Calculated properties

At the LAK on r2SCAN geometries level, an O atom (bonded to 4 In; 3.26 Å from the defect) at interstitial H (charge +1; as a hydroxyl; nearest metals In at 2.7 Å, In at 2.8 Å, Zn at 2.9 Å, Zn at 2.9 Å and Ga at 3.1 Å) in amorphous phase of In-Ga-Zn-O with 1:1:2 cation stoichiometry (remark: such values missed their lab check; a learned potential made the glass) shows a quadrupole coupling C_Q of ¹⁷O of -3.35 MHz.
According to LAK on r2SCAN geometries, a Zn atom (bonded to 4 O; 3.61 Å from the defect) at interstitial H (charge -1; as a hydroxyl; nearest metals Zn at 2.5 Å, Ga at 2.5 Å, Zn at 2.5 Å, Ga at 2.7 Å and Zn at 3.0 Å) in amorphous In-Ga-Zn oxide (In:Ga:Zn = 1:3:6) (remark: such values missed their lab check; a learned potential made the glass; metals trap two of the electrons, and in HSE06 such forms are almost never as stable as charge +1; includes a lasting rearrangement of the glass) has a quadrupole coupling C_Q of ⁶⁷Zn of -21.0 MHz.